Q: What does HSE06 give for orthorhombic TiGaSi (space group Cmcm) (uniaxially strained by +1.6% along [010], zero transverse strain)?
A: The lowest ω_opt(Γ) (< 0 if imaginary) is 101.1 cm-1.

Task: estimate the HSE06 result for orthorhombic MnAlSn (space group Pnma) (under biaxial strain of +1.6% in the (001) plane, other dimensions fixed) (remark: without LO-TO splitting).
Answer: maximum zone-center phonon frequency (no LO-TO splitting) 382 cm-1

Task: estimate the SG4 result for Nb8NiRu3 (space group C2/m) (remark: doubtful: the cell and its end members may not have kept one structure).
Answer: E_mix (ref. Nb2Ru and Nb2Ni, both I4/mmm) 55.32 meV per atom

Q: What does r2SCAN give for tetragonal HfCuAl (space group P4/nmm) (in the HfCuSn lattice)?
A: The density of states N(E) averaged over approximately EF ± 0.2 eV is 0.655 states/eV per atom, the Drude ħω_p (rms average over x, y and z) is 4.162 eV, the ħω_p,ab is 4.655 eV, the ħω_p,c is 2.939 eV, the ⟨ρλ⟩ (orientational average) is 14.14 10⁻¹⁶ Ω m² and the resistivity–mean free path product in the basal plane is 11.38 10⁻¹⁶ Ω m².

Q: What does r2SCAN give for tetragonal Mg5Ti3 (space group I4/mmm)?
A: The density of states N(E) averaged over approximately EF ± 0.2 eV is 1.171 states/eV per atom.

Q: What does PET-OMat-S (machine-learned potential) give for hexagonal Lu2ZnC (space group P63/mmc)?
A: The formation energy is -0.34 eV/atom.

Task: estimate the PET-MAD-S 1.6 (machine-learned potential) result for trigonal Ga2AlP2As (space group P3m1) ((0001) in-plane biaxial strain of +1.2%).
Answer: atomic volume 21.5 Å3/atom

Q: What does PET-OMat-S (machine-learned potential) give for trigonal Zr2TiMo3N6 (space group P312)?
A: The lowest ω_opt(Γ) (< 0 if imaginary) is 86.55 cm-1.

Q: What does HSE06 give for hexagonal FrScTe2 (space group P63/mmc)?
A: The computed energy gap is 1.64 eV.

Q: What does r2SCAN give for Ca3MgPBiI2 (space group Pm)?
A: The formation energy is -1.37 eV/atom.

Q: What does PET-MAD-S 1.6 (machine-learned potential) give for rhombohedral NaYSeTe (space group R3m)?
A: The atomic volume is 28.4 Å3/atom.

Task: estimate the r2SCAN result for AuAlS2 (space group P2/c) (+2.25% uniaxial strain along [001]).
Answer: atomic volume 19.1 Å3/atom

Q: What does SevenNet-0 (machine-learned potential) give for Sr2CaO3 (space group P-3m1)?
A: The highest zone-center phonon frequency of the computed cell is 418.1 cm-1.

Q: What does r2SCAN give for Cd3Mg2S4Te (space group R3m)?
A: The orientationally averaged effective hole mass (harmonic average) is 0.492 m_0.

Task: estimate the PBEsol result for monoclinic KAgCdSe2 (space group P2/c).
Answer: atomic volume 28.0 Å3/atom

Task: estimate the LDA result for hexagonal GaAg3 (space group P-6m2).
Answer: formation energy -0.04 eV/atom

Task: estimate the r2SCAN result for orthorhombic ordered LaPtSb0.75As0.25 (space group Imm2).
Answer: highest zone-center phonon frequency of the computed cell 203.3 cm-1

Q: What does HSE06 give for monoclinic In2CuGa3O6 (space group C2/m) ((001) in-plane biaxial strain of +3%) (remark: doubtful: this method may have relaxed the cell to another structure than the given one)?
A: The E_strained − E_unstrained is 8.411 meV per atom and the average in-plane stress (tensile positive) is 4.074 GPa.

Task: estimate the PBEsol result for tetragonal CuRh2Zn (space group I-4m2) (in the IrRh2Zn lattice).
Answer: resistivity–mean free path product in the basal plane 10.47 10⁻¹⁶ Ω m² and ρλ product along [001] 12.78 10⁻¹⁶ Ω m²

Task: estimate the HSE06 result for tetragonal SrLa2S2F4 (space group I4/mmm) ((001) in-plane biaxial strain of +1%).
Answer: computed smallest valence-to-conduction band gap at the same k-point 2.784 eV, E_strained − E_unstrained 1.691 meV per atom and average in-plane stress (tensile positive) 1.481 GPa

Q: What does HSE06 give for rhombohedral WMo6 (space group R-3m)?
A: The computed energy gap is 0.00 eV.

Task: estimate the SCAN+rVV10 result for cubic Sc2Hf2O7 (space group Fd-3m).
Answer: electron effective mass 0.68 m_0

Q: What does HSE06+D3(BJ) give for rhombohedral P4Te3 (space group R-3m) (pressure: 1.5 GPa)?
A: The density of states N(E) averaged over approximately EF ± 0.2 eV is 0.147 states/eV per atom.

Task: estimate the PET-OMAD-S (machine-learned potential) result for In3AlAs2Sb2 (space group Pmm2) (+1% uniaxial strain along [010]).
Answer: atomic volume 30.0 Å3/atom

Task: estimate the HSE06 result for LaPdGaAl2 (space group Imm2) (remark: doubtful: it includes the strain energy of another functional's geometry).
Answer: formation energy -0.83 eV/atom

Q: What does HISS give for rhombohedral Ge3C (space group R-3m) ((0001) in-plane biaxial strain of +2.4%)?
A: The density of states N(E) averaged over approximately EF ± 0.2 eV is 0.050 states/eV per atom, the E_strained − E_unstrained is 14.70 meV per atom and the average in-plane stress (tensile positive) is 5.572 GPa.

Q: What does PET-OMat-S (machine-learned potential) give for tetragonal LaRu2Si2N (space group I4/mmm)?
A: The compression modulus is 165 GPa.

Q: What does HSE06 give for trigonal KSrRhF6 (space group P312)?
A: The formation energy is -2.82 eV/atom.

Q: What does N12-SX give for cubic lithium hexafluorotantalate (space group Fm-3m)?
A: The computed energy gap is 8.63 eV.

Task: estimate the HSE06 result for trigonal Hf3S3Se2Te (space group P3m1).
Answer: computed energy gap 0.00 eV

Task: estimate the PBEsol result for Pd3Pt3GeSi2 (space group P-6).
Answer: atomic volume 14.4 Å3/atom

Q: What does GFN1-xTB (tight binding) give for GaAl3BAs5 (space group R3m)?
A: The atomic volume is 20.4 Å3/atom.